First-principles data

Within PET-OMat-S (machine-learned potential), CdBe4SSe4 (space group I-4m2, no. 119) (remark: without LO-TO splitting) is found to have a highest phonon wavenumber at q = 0 (without LO–TO splitting) of 578 cm-1. LaCoNiAs2 (space group F222, no. 22) was studied in PBEsol+SOC, where its near-Fermi-level density of states (DOS, window half-width ≈ 0.4 eV) equals 0.833 states/eV per atom, its maximum atom-resolved spin moment equals 0.493 μ_B and its maximum absolute site-resolved orbital moment m_orb equals 0.062 μ_B. Within r²SCAN, SrGa2S4 (space group I422) is found to have a crystallographic density D_x of 3.543 g/cm³, a mean nearest-neighbour (NN) spacing of 2.414 angstrom, a cell parameter a of 7.462 angstrom, a length of lattice vector c of 5.981 angstrom and a mean distance d_avg of the 4 nearest atoms from the Ga site of 2.288 angstrom. Within PET-OMat-S (machine-learned potential), Hf2Pb (space group I4/mcm) is found to have a formation energy per atom of 0.1 eV atom⁻¹. ordered MgS0.5Se0.5 (space group R-3m, no. 166) ((0001) biaxial strain, ε = +1%) was studied in optB88-vdW, where its calculated band gap equals 2.1 eV. Within TM, VAu (space group P4/nmm) (on the lattice of TiAu) is found to have a near-Fermi-level density of states (DOS, window half-width ≈ 0.2 eV) of 0.755 states/eV per atom, a DOS spin polarization near E_F of 20.37 % and a maximum atom-resolved spin moment of 0.765 μ_B. Within PBEsol+DMFT, Sr2Ag2CoO2S2 (space group I4/mmm, no. 139) is found to have a max. long-lived d moment (PM state) of 2.828 μ_B and a maximum instantaneous local moment of a d shell of 2.870 μ_B. Hf3TiCN3 (space group Pmmm, no. 47) was studied in MACE-MPA-0 (machine-learned potential), where its bulk modulus B_0 equals 284 GPa.